Calculations on monoclinic SrSi(PO<sub>4</sub>)<sub>2</sub> (space group C2/m) with HSE06 hybrid DFT yield a theoretical electronic band gap of 7.49 eV.
With r2SCAN meta-GGA, we obtain for tetragonal FeCoIr<sub>2</sub>Be<sub>2</sub>Si<sub>2</sub> (space group P-4m2) a theoretical electronic band gap of 0.00 eV.
With HSE06 hybrid DFT, we obtain for Gd3CuGeS7 (space group P63) a theoretical electronic band gap of 2.70 eV.
With HSE06 hybrid DFT, we obtain for rhombohedral Cs<sub>3</sub>Rb<sub>4</sub>KF<sub>8</sub> (space group R-3m) a theoretical electronic band gap of 7.37 eV.
Calculations on hexagonal RaMnS<sub>3</sub> (space group P6<sub>3</sub>/mmc) with r2SCAN meta-GGA yield a theoretical electronic band gap of 0.37 eV.
Calculations on AlSnP14 (space group Pnma) with r2SCAN meta-GGA yield a theoretical electronic band gap of 0.00 eV.
With r2SCAN meta-GGA, we obtain for DyMn12 (space group I-4m2) (remark: 4f levels left out) a theoretical electronic band gap of 0.00 eV.
Calculations on monoclinic Na<sub>4</sub>Ni<sub>7</sub>(PO<sub>4</sub>)<sub>6</sub> (space group Cm) with r2SCAN+U yield a theoretical electronic band gap of 3.53 eV.
With r2SCAN meta-GGA, we obtain for monoclinic Ba<sub>2</sub>Ag(BO<sub>3</sub>)<sub>2</sub> (space group C2/m) a theoretical electronic band gap of 0.59 eV.
With HSE06 hybrid DFT, we obtain for C3H6N2O2S (space group P21/c) a theoretical electronic band gap of 5.20 eV.
Calculations on orthorhombic K<sub>2</sub>PdVS<sub>4</sub> (space group Fddd) with r2SCAN+rVV10 yield a theoretical electronic band gap of 0.00 eV.
Calculations on MnAl2O4 (space group Imma) with r2SCAN+U yield a theoretical electronic band gap of 2.24 eV.
Calculations on monoclinic Zn<sub>3</sub>InGa<sub>2</sub> (space group C2/m) with r2SCAN meta-GGA yield a theoretical electronic band gap of 0.00 eV.
Calculations on triclinic C<sub>13</sub>H<sub>10</sub>O<sub>4</sub> (space group P-1) with HSE06 hybrid DFT yield a theoretical electronic band gap of 2.86 eV.
Calculations on tetragonal Mn<sub>4</sub>CoAl<sub>5</sub> (space group P4/mmm) with r2SCAN meta-GGA yield a theoretical electronic band gap of 0.00 eV.
Calculations on trigonal CsVIO<sub>6</sub> (space group P312) with HSE06 hybrid DFT yield a theoretical electronic band gap of 2.95 eV.
With r2SCAN meta-GGA, we obtain for tetragonal HfIr<sub>2</sub>Pt (space group P4/mmm) a theoretical electronic band gap of 0.00 eV.
Calculations on Rb2U(PO4)2 (space group P-3) with HSE06 hybrid DFT yield a theoretical electronic band gap of 3.46 eV.
Calculations on monoclinic Na<sub>2</sub>MgMn<sub>2</sub>O<sub>6</sub> (space group C2/m) with r2SCAN+U yield a theoretical electronic band gap of 2.51 eV.
With HSE06 hybrid DFT, we obtain for monoclinic LiYI<sub>4</sub> (space group C2/m) a theoretical electronic band gap of 3.05 eV.
Calculations on full-Heusler YPd<sub>2</sub>Bi with HSE06 hybrid DFT yield a theoretical electronic band gap of 0.00 eV.
With r2SCAN meta-GGA, we obtain for tetragonal TiCo<sub>2</sub>Rh (space group P4/mmm) a theoretical electronic band gap of 0.00 eV.
With HSE06 hybrid DFT, we obtain for monoclinic C<sub>15</sub>H<sub>12</sub>ClNO<sub>2</sub> (space group C2) a theoretical electronic band gap of 4.70 eV.
With r2SCAN meta-GGA, we obtain for orthorhombic ErIrGe (space group Pnma) (remark: 4f levels left out) a theoretical electronic band gap of 0.00 eV.
With r2SCAN meta-GGA, we obtain for hexagonal RuV<sub>4</sub>S<sub>8</sub> (space group P6<sub>3</sub>/mmc) a theoretical electronic band gap of 0.00 eV.
Calculations on tsumoite (bismuth monotelluride) with HSE06 hybrid DFT yield a theoretical electronic band gap of 0.00 eV.
With HSE06 hybrid DFT, we obtain for Lu3CuO6 (space group P-1) a theoretical electronic band gap of 1.89 eV.
Calculations on triclinic Ag<sub>2</sub>HgAuCl<sub>6</sub> (space group P1) with HSE06 hybrid DFT yield a theoretical electronic band gap of 1.52 eV.
Calculations on triclinic AuGaI<sub>3</sub>Br (space group P1) with HSE06 hybrid DFT yield a theoretical electronic band gap of 3.03 eV.
With r2SCAN+rVV10, we obtain for Sr2(O2)Br3 (space group C2/m) a theoretical electronic band gap of 1.73 eV.
With HSE06 hybrid DFT, we obtain for rhombohedral FeCrF<sub>6</sub> (space group R-3) a theoretical electronic band gap of 3.89 eV.
Calculations on Ca8Sb5P (space group I-4) with HSE06 hybrid DFT yield a theoretical electronic band gap of 0.00 eV.